{"compound": "dissociation of ZrF2(OH)2 into ZrF(OH)2 and F in the gas phase", "method": "PBE0-D3(BJ)//ωB97X-D3(BJ)", "remark": "not checked against measurements", "bond dissociation energy at 0 K [eV]": 6.56}
{"compound": "ZrSiO4 (zirconium silicate)", "space_group": "I41/amd, No. 141", "system": "N replacing O, charge 0, spin 1/2, about Cs symmetry, nucleus: O with 1 Si at 1.63 Å and 2 Zr at 2.13 to 2.29 Å, 2.83 Å from the atom with the most spin, mean of 2 alike", "method": "DD-PBE0 on HSE06 geometries", "isotropic ¹⁷O hyperfine coupling a [MHz]": -7.83, "axial ¹⁷O hyperfine coupling b (A∥ = a + 2b) [MHz]": -3.73, "net spin on the atom (in its Voronoi cell) [electrons]": 0.021}
{"compound": "bare NiAl(110) surface", "system": "Cl atom (in Cl2Ga; bonded to Ga) of reacted GaCl3 (split into Cl2Ga (on Al and Ni) and Cl (on Al and Ni)), coverage 1.08 per nm²", "method": "r2SCAN on r2SCAN+rVV10 geometries", "remark": "other products may be lower", "Bader charge of Cl (ground state) [e]": -0.56, "Bader charge of Cl (with the core hole, counting its charge) [e]": 0.05, "adsorbate's gain of Bader electrons with the core hole (which overstates the charge transfer)": 0.70}
{"compound": "gaseous ZnH", "system": "name: zinc monohydride", "method": "ωB97X-D3(BJ)", "Hirshfeld charge on the Zn atom [e]": 0.16, "Hirshfeld charge on the H atom [e]": -0.16, "Hirshfeld spin population on the Zn atom": 0.79, "Hirshfeld spin population on the H atom": 0.21}